Calculated properties

[r2SCAN] Pb₂FeSe₂Te (P3m1, No. 156) (remark: doubtful: it includes the strain energy of another functional's geometry): energy of formation = -0.35 eV per atom
[PBE] ordered SnSe₁.₂₅S₀.₇₅ (Cm, No. 8), uniaxial strain ∥ [100]: -1% (remark: doubtful): hole mass (harmonic mean over directions) = 0.740 m_e